Simulation summary

PBE+rVV10L gives Ta2CP (No. 123) a density of electronic states g(E) within roughly 0.4 eV on either side of the Fermi level of 0.451 states/eV per atom.

DFT-r2SCAN predicts that C substituting for B in AlB2-type HfB2 (P6/mmm) (1 in 16) has a density of electronic states g(E) within roughly 0.4 eV on either side of the Fermi level of 0.134 states/eV per atom.

DFT-PBEsol predicts that a neutral O interstitial in SnSi2Ge3 (P3m1) (24-atom cell) has a density of electronic states g(E) within roughly 0.4 eV on either side of the Fermi level of 0.080 states/eV per atom.

RPBE predicts that Si7C (P-4m2) has a density of electronic states g(E) within roughly 0.4 eV on either side of the Fermi level of 0.070 states/eV per atom.

DFT-PBEsol predicts that Pb3Sr (No. 221) (remark: doubtful) has a density of electronic states g(E) within roughly 0.4 eV on either side of the Fermi level of 0.503 states/eV per atom.

DFT-PBE predicts that NiFe3Sb7As (No. 6) has a density of electronic states g(E) within roughly 0.4 eV on either side of the Fermi level of 0.463 states/eV per atom, an electron spin polarization in an energy window around EF of -22.92 %, a largest atomic spin magnetic moment of 0.941 μ_B and a mixing energy relative to Fe3NiSb8 and Fe3NiAs8 in the P2/m structure of 17.49 meV per atom.

DFT-PBE gives palladium disulfide (No. 61) a density of electronic states g(E) within roughly 0.4 eV on either side of the Fermi level of 0.131 states/eV per atom.

r2SCAN+rVV10 predicts that Ga incorporated on the Al sublattice in Al2CoIr (No. 123) (25% Ga-doped) (remark: doubtful: the average over energy may be far from the value at the Fermi level itself, and can even change the other way) has a density of electronic states g(E) within roughly 0.4 eV on either side of the Fermi level of 0.235 states/eV per atom.

r2SCAN+rVV10 gives Zn substituting for Co in fluorite-type CoSi2 (Fm-3m) (1 in 8) a density of electronic states g(E) within roughly 0.4 eV on either side of the Fermi level of 0.234 states/eV per atom.

DFT-PBEsol predicts that a neutral Co-on-Al antisite defect (14-fold site) in Al4Co3Ru (No. 123) (32-atom simulation cell) has a density of electronic states g(E) within roughly 0.4 eV on either side of the Fermi level of 0.606 states/eV per atom and an electron spin polarization in an energy window around EF of -7.73 %.

DFT-PBEsol predicts that a neutral vacancy on the Si sublattice in NiCoSi4 (No. 123) (24-atom simulation cell) has a density of electronic states g(E) within roughly 0.4 eV on either side of the Fermi level of 0.309 states/eV per atom.

PBE+D3(BJ) gives In substituting for Cd in CdSnP2 (R3m) (1 in 7) (remark: doubtful: the average over energy may be far from the value at the Fermi level itself, and can even change the other way) a density of electronic states g(E) within roughly 0.4 eV on either side of the Fermi level of 0.155 states/eV per atom.

DFT (LDA) predicts that MoTiS2Se2 (No. 156) has a density of electronic states g(E) within roughly 0.4 eV on either side of the Fermi level of 0.281 states/eV per atom.

DFT-r2SCAN gives ordered Ba0.5Ca0.5Al2 (No. 47) a density of electronic states g(E) within roughly 0.4 eV on either side of the Fermi level of 0.562 states/eV per atom.

LDA (VWN) predicts that LiPdGa2 (Fm-3m) has a density of electronic states g(E) within roughly 0.4 eV on either side of the Fermi level of 0.236 states/eV per atom.

PBE+D3(BJ) predicts that a neutral Bi-on-Sb antisite defect (site 2 of 3) in BiSb3Te6 (No. 8) (30-atom simulation cell) has a density of electronic states g(E) within roughly 0.4 eV on either side of the Fermi level of 0.177 states/eV per atom.